Simulation summary

| compound | space group | method | elongation of the equilibrium crystal habit | Wulff shape flatness | fractional area of the dominant set of symmetry-equivalent faces on the Wulff polyhedron [%] | average surface energy of the equilibrium crystal shape [J/m^2] | E$_f$ of a 5 nm nanoparticle [eV atom⁻¹] | equilibrium morphology sphericity |
|---|---|---|---|---|---|---|---|---|
| hexagonal Ba$_5$Bi$_3$ | P6$_3$/mcm | DFT-r2SCAN | 1 | 1.216 | 24 | 0.48 | -0.978 | 0.97 |